Crystal; Symmetry; Case; Method; Remark; Result
aqueous conversion of [Si(C2H3NO2)(OH)3]⁻ (trigonal bipyramidal, singlet, ligand bound by 1 O on N and 1 carbonyl O) to [Si(C2H4NO2)(OH)4]⁻ (trigonal bipyramidal, singlet, ligand bound by 1 O on N, protonated at amide N); -; "balanced by liquid water; ligand, in any protonation state: acetohydroxamate"; PBE0-D3(BJ)/SMD//B3LYP-D4 with no outer waters; not checked against measurements; Gibbs energy change under standard-state conditions at 25 °C 17.0 kJ/mol
a-Al2O3 (7.2 OH/nm²); -; "surface O atom (bonded to H and Al, and to Nb of the adsorbate; 0.5 Å below the adsorbate-free surface's top heavy atom) beside intact adsorbed NbCl5, surface coverage 0.90 nm⁻²"; HSE06 ΔSCF on r²SCAN+rVV10 geometries; "its lab check passed, but had no case like this; one small patch, and a learned potential made the glass; the surface is metastable, as it has a lower form"; "O 1s XPS peak position on a binding-energy scale zeroed at the adsorbate-free surface's vacuum level and calibrated with one measured line 537.39 eV; ΔEB(O 1s) relative to the substrate line 1.40 eV"
gas-phase dissociative ionization e⁻ + ZnMePh → ZnPh + CH3⁺ + 2 e⁻; -; -; ωB97M-V//ωB97X-D3(BJ); not checked against measurements; thermochemical reaction threshold ΔE(0 K) 12.91 eV
Zr2SbP; P63/mmc; r2SCAN structure; LAK + Boltzmann transport with a constant mean free path; not checked against measurements; "relative resistivity change in a transverse magnetic field (orbital effect, averaged over three axes, B times mean free path of 100 T nm) 4.4 %; relative resistivity change in a transverse magnetic field (orbital effect, averaged over three axes, B times mean free path of 1000 T nm) 110 %; orbital contribution to the longitudinal magnetoresistance at Bλ = 100 T nm, averaged over x, y and z 2.6 %; orbital contribution to the longitudinal magnetoresistance at Bλ = 1000 T nm, averaged over x, y and z 33 %"
InGaZnO4; P2/m; Os on Ga's site, with its cations ordered, in its lowest form at each charge; hybrid DFT (HSE06); "the supercell may bias an open shell's anisotropy; not checked against measurements"; "lowest of the three principal elastic dipole components, charge +3, Fermi level pinned to the VBM (positive = lattice dilation) 9.1 eV; intermediate principal double-force moment of the defect (elastic dipole, positive = expansive), charge +3, Fermi level at the top of the valence band 14.3 eV; largest principal elastic dipole component, q = +3, Fermi level referenced to and set at the VBM (positive sign for lattice dilation) 22.4 eV"
4H-silicon carbide; -; vacant C site next to a vacant Si site, h site of Si, k site of C, net magnetization 2 μB in the 0 charge state and 1 μB in the -1 charge state, -1 charge state in a metastable structure; HISS + one-dimensional multiphonon theory with HSE06 coupling; "the spin is unsure; from an extrapolated curve; other routes probably dominate; such values missed their lab check badly, and real capture can be far faster"; direct MPE electron capture cross section at 300 K (initial charge 0) 1.6e-18 cm²
gas-phase ion-pair dissociation e⁻ + CHF3 → CHF2⁺ + F⁻ + e⁻; -; -; PBE0-D3(BJ)//ωB97X-D3(BJ); not checked against measurements; thermochemical reaction threshold ΔE(0 K) 10.85 eV
diamond cubic Si; Fd-3m; interstitial Rh, charge 0, spin 1/2, about C2v symmetry, nucleus: Si with 4 Si at 2.34 to 2.39 Å and 1 Rh at 2.50 Å, 2.5 Å from the atom with the most spin, mean of 2 alike; DD-PBE0 on HSE06 geometries; "sensitive to the k-mesh; the isotropic part lacks core polarization"; "isotropic ²⁹Si hyperfine parameter A_iso -7.19 MHz; anisotropic ²⁹Si hyperfine constant b (A∥ = a + 2b) -7.80 MHz"